Simulation summary

r2SCAN+D4 gives TiNbTe4 (titanium niobium telluride) (P2/m) a total magnetic moment per atom of 0.00 μB/atom. HSE06 predicts that Mg5ZnSb4 (Pm) has a calculated electronic band gap of 0.32 eV. r2SCAN gives Ba3HgAl2O5Te (P213) (temperature: 300) a κ_lat along the highest-conductivity axis (T = 300 K, r²SCAN) of 1.16 W m-1 K-1, a lattice contribution to the thermal conductivity at room temperature (directional average, single isotope per element, r2SCAN + BTE) of 1.17 W m-1 K-1, a four-phonon scattering fraction for heat-carrying modes at room temperature from the Boltzmann transport equation with r2SCAN of 5.0 %, a phonon mean free path at which the normalized cumulative κ_L reaches 0.5 (BTE with r2SCAN, T = 300 K) of 44.1 nm, a BTE-calculated LTC along the a axis at room temperature using r2SCAN of 1.16 W m-1 K-1 and a phonon thermal conductivity along b at room temperature from r²SCAN Boltzmann transport calculations of 1.16 W m-1 K-1. r2SCAN gives SrBe3O4 (strontium beryllium oxide) (P-62c) a formation energy of -2.99 eV/atom. r2SCAN+rVV10 gives MgSb2 (magnesium antimonide) (I4122) (temperature: 300) a lattice contribution to the c-axis thermal conductivity at room temperature from Boltzmann transport theory at the r2SCAN level of 4.22 W m-1 K-1. r2SCAN predicts that the (01-18) surface of Ti3W4C7 (titanium tungsten carbide) (R-3m) has a surface formation energy of 3.04 J m-2. r2SCAN+U, with HSE06's ε∞ predicts that MgFeP2O7 (P-1) has an ε(0) of 7.1. revTPSS predicts that intermetallic W2CuGa4Al (P-4m2) has a total magnetic moment per atom of 0.00 μB/atom. phonons alone in r2SCAN, at 300 K gives intermetallic LiCu2Al (Fm-3m) (spin-orbit: if heavy) a ρ_ph(300 K) of 4.25 uOhm cm and a conduction-electron mean free path at room temperature calculated with r2SCAN plus any correction for spin-orbit interaction of 18.9 nm. r2SCAN gives the (110) surface of ReAlSi (rhenium aluminum silicide) (I4mm) a work function Φ of 4.39 eV. r2SCAN predicts that intermetallic Nb5Mo3 (Im-3m) (spin-orbit: if heavy) has a logarithmic average phonon frequency ω_log in r2SCAN, including any spin-orbit correction of 18.3 meV, a clean-limit λ_L (r2SCAN, SOC-corrected where applicable) of 29 nm, a clean-limit coherence length (r2SCAN, with any SOC correction) of 758 nm, a r2SCAN pairing gap variation over the Fermi surface, with spin-orbit correction if any of 35 % and an electron–phonon coupling constant times mean square phonon energy (r2SCAN, including any spin–orbit correction) of 206 meV². r2SCAN+U predicts that K2FeO3 (potassium iron oxide) (C2/c) has a highest magnetic moment on any atom of 3.12 Bohr magnetons, a net magnetization of 0.00 T and an E(lowest non-FM order) − E(FM) of -61.7 meV per magnetic atom. r2SCAN gives zinc-blende lithium fluoride an ε_elec from r2SCAN of 1.84. In the lab, LiF (Fm-3m) shows an electronic permittivity of 1.9 (from n squared). Boltzmann equation in PET-MAD, on a structure that the potential relaxed and DFT didn't gives ThOs4As10P2 (C2/m) (temperature: 300) an average κ_L at room temperature (MLIP, BTE) of 3.37 W m-1 K-1, a lattice thermal conductivity (LTC) along the highest-LTC direction, MLFF-based BTE, 300 K of 3.51 W m-1 K-1, a MLIP-BTE phonon thermal conductivity at room temperature, minimised over all directions of 3.22 W m-1 K-1, a ratio of maximum to minimum directional lattice thermal conductivity at room temperature from the Boltzmann transport equation with a machine learning interatomic potential of 1.09, a κ_L,avg (300 K, isotopically pure, BTE, MLIP) of 3.38 W m-1 K-1 and a MLIP-BTE average phonon linewidth normalized by frequency at room temperature of 1.23 %. r2SCAN+rVV10 predicts that Ho3AsSeS (Imm2) has a reflectance difference between polarizations at 633 nm of 6 points and an a* minus b* in the CIE L*a*b* colour space of 44. r2SCAN predicts that Na4Zn3V3O12Cl (P63) has a mass density of 2.51 g/cm^3, an energy above the convex hull of competing phases of 18 meV atom⁻¹ and a cohesive energy of 4.75 eV/atom. r2SCAN gives ScTi2W3C6 (scandium titanium tungsten carbide) (R3m) a V/N of 10.4 Å³ per atom. r2SCAN+rVV10, from the Fermi surface gives intermetallic KAu11Ga20 (P4mm) a mean free-carrier plasma frequency ω_pl of 5.20 eV. PBEsol predicts that intermetallic AcMg2Al2 (I4/mmm) has a formation energy of -0.23 eV/atom. r2SCAN+rVV10 gives AgBi5Te2 (P-3m1) a V/N of 33.3 Å³ per atom. r2SCAN predicts that Ca2NiCoN2 (calcium nickel cobalt nitride) (P42/mnm) has a total magnetic moment per atom of 0.17 μB/atom. r2SCAN predicts that TiAl2B6 (titanium aluminum boride) (P6/mmm) has a formation energy of -0.36 eV/atom. HSE06 predicts that double perovskite Sr2CaWO6 (P21/c) has a total magnetic moment per atom of 0.00 μB/atom. HSE06 with spin-orbit coupling where it matters, at 300 K gives ZnBe2Te3 (zinc beryllium telluride) (Cmc21) an n-type DOS effective mass m_d* at the HSE06 level of 2.24 m0. r2SCAN gives intermetallic Sc2NiAl (P4/mmm) a shear modulus G of 46 GPa and an E of 118 GPa. r2SCAN predicts that the (100) surface of titanite (calcium titanium silicate) (C2/c) has a surface formation energy of 0.79 J m-2. r2SCAN+rVV10 gives Bi2O(SeO3)2 (P42/ncm) a bulk modulus B_0 of 95 GPa. r2SCAN+U predicts that Nb2V4O9 (P-1) has a formation energy of -2.59 eV/atom. r2SCAN+rVV10 predicts that ZnZrTe (zinc zirconium telluride) (P4/nmm) has a V/N of 21.7 Å³ per atom. HSE06 predicts that LiNiO2 (lithium nickelate) (C2/m) (temperature: 300) (remark: without scattering by spins) has a highest principal lattice thermal conductivity at room temperature from the Peierls–Boltzmann equation with the HSE06 hybrid functional of 24.87 W m-1 K-1, a mean lattice contribution to the thermal conductivity at room temperature with all elements monoisotopic (Boltzmann equation, HSE06) of 14.40 W m-1 K-1, a lattice thermal conductivity κ_a at room temperature (Boltzmann transport, HSE06 hybrid functional) of 12.09 W m-1 K-1, a κ_ph,b (300 K, HSE06 BTE) of 24.87 W m-1 K-1 and a c-axis lattice thermal conductivity at room temperature from the Boltzmann transport equation with HSE06 of 5.92 W m-1 K-1. HSE06 gives Lu2Mo4O15 (lutetium molybdenum oxide) (P21/c) a V/N of 15.8 Å³ per atom. r2SCAN predicts that the (10-14) surface of alpha-aluminum trifluoride has a surface formation energy of 1.17 J m-2.